Computed values

compound  case  functional  remark  quadrupole coupling C_Q of ¹⁷O [MHz]
In-Ga-Zn oxide (amorphous, 1:3:2 metal atomic ratio)  O atom (bonded to 1 In, 1 Ga and 1 Zn; 2.91 Å from the defect) at interstitial H (charge -1; as H on metal; nearest metals Zn at 1.7 Å, Zn at 2.1 Å, Ga at 2.5 Å, In at 3.2 Å and Zn at 3.4 Å)  LAK on r²SCAN geometries  such values missed their lab check; a learned potential made the glass; usually not the lowest form at this charge  5.19
amorphous InGaZnO4  O atom (bonded to 2 In and 1 Zn; 3.62 Å from the defect) at an O vacancy (charge 0; the missing O was bonded to 3 In and 1 Ga; nearest metals Ga at 1.8 Å, In at 2.0 Å, In at 2.3 Å, In at 2.6 Å and Ga at 3.6 Å)  LAK on r²SCAN geometries  such values missed their lab check; a learned potential made the glass; it may ionize in a larger cell  3.58
amorphous In-Ga-Zn oxide (In:Ga:Zn = 2:1:1)  O atom (bonded to 2 In, 1 Ga and 1 Zn at 2.03 to 2.15 Å), defect-free, quenched sample 1  r²SCAN with semicore states  such values missed their lab check; a learned potential made the glass  2.69
amorphous In2O3  O atom (bonded to 4 In; 2.58 Å from the defect) at interstitial H (charge -1; as H on metal; nearest metals In at 1.8 Å, In at 2.3 Å, In at 2.5 Å, In at 2.5 Å and In at 3.2 Å)  LAK on r²SCAN geometries  such values missed their lab check; a learned potential made the glass; usually not the lowest form at this charge  -2.56
In-Ga-Zn oxide (amorphous, 1:2:1 metal atomic ratio)  O atom (bonded to 1 In, 1 Ga and 1 Zn; 2.97 Å from the defect) at interstitial H (charge -1; as H on metal; nearest metals Zn at 1.8 Å, In at 1.9 Å, Zn at 2.8 Å, Ga at 3.0 Å and Zn at 3.2 Å)  LAK on r²SCAN geometries  such values missed their lab check; a learned potential made the glass; usually not the lowest form at this charge; includes a lasting rearrangement of the glass  5.75
In-Ga-Zn oxide (amorphous, 10:1:1 metal atomic ratio)  O atom (bonded to 4 In; 2.99 Å from the defect) at an O vacancy holding two H (charge +2; as one H on metal and a hydroxyl; the missing O was bonded to 2 In, 1 Ga and 1 Zn; nearest metals In at 2.1 Å, Zn at 2.2 Å, In at 2.2 Å, Ga at 2.4 Å and Ga at 3.7 Å)  LAK on r²SCAN geometries  such values missed their lab check; a learned potential made the glass  1.78
In-Ga-Zn oxide (amorphous, 1:1:4 metal atomic ratio)  O atom (bonded to 1 In, 1 Ga and 2 Zn; 3.48 Å from the defect) at interstitial H (charge -1; as a hydroxyl; nearest metals Zn at 2.5 Å, Zn at 2.5 Å, Zn at 2.5 Å, Zn at 2.6 Å and Zn at 3.1 Å)  LAK on r²SCAN geometries  such values missed their lab check; a learned potential made the glass; metals trap two of the electrons, and in HSE06 such forms are almost never as stable as charge +1  1.89
In-Ga-Zn oxide (amorphous, 2:2:1 metal atomic ratio)  O atom (bonded to 3 In and 1 Zn at 2.09 to 2.19 Å), pristine, quenched model 6  HSE06 on r²SCAN geometries  such values missed their lab check; a learned potential made the glass  2.46